Formula	System	Theory	Remark	Result
slab model of the orthorhombic Pca21 HfO$_{2}$ (101) surface (free-standing, 8 cation layers)	polar axis c, at -1.5% biaxial strain, with 1 × (OH⁻ added on the positive face and H⁺ added on the negative face) per 35 Å² cell	one-shot HSE06 on r2SCAN+rVV10 orbitals and geometries	not checked against measurements; the bare film is only metastable	reaction energy relative to the bare film per pair of charges added to the surfaces, with uptake of H$_{2}$O (negative if favorable) -3.424 eV
t-ZrO$_{2}$ (112) slab in vacuum (P42/nmc, 8 cation layers)	indexed on a 3.6 × 3.6 × 5.2 Å cell, with 1 HCl taken up on each face per 37 Å² cell	PBEsol on r2SCAN+rVV10 geometries	not checked against measurements; the bare film is only metastable; it may have no barrier to the lower form; only metastable	E$_{ads}$ per HCl on the clean slab (negative if exothermic) -2.338 eV